## (71-1)-oriented Sc4ZrO surface in C2/c
r2SCAN+rVV10 results
surface energy: 1.62 J/m²

## (102)-oriented Sc5Ga2Sb surface in I4/mcm
r2SCAN+rVV10 results
work function: 3.73 eV

## SrMg3Ga2 in C2/m
DFT-r2SCAN results
net magnetic moment: 0.00 μB per atom

## Ba3PbN in P63/mmc
DFT-r2SCAN results
shear modulus: 6 GPa
Young's modulus: 18 GPa

## V4O7 in P-1, ion: H, by: interstitial, directions: 1
a search for hops corrected in HSE06 (with a learned potential, which alone relaxed some or all structures) results
migration barrier for interstitial H along the easiest path, by HSE06: 1.288 eV

## Ba2SrUO6 in R-3, neutral oxygen monovacancy (V_O)
DFT-r2SCAN results
change of the net moment by a vacancy: 2 μB

## orthorhombic In2W3O12
DFT-r2SCAN results
calculated band gap: 5.07 eV

## (321)-oriented Zr2Al surface in I4/mcm
DFT-r2SCAN results
surface energy: 1.88 J/m²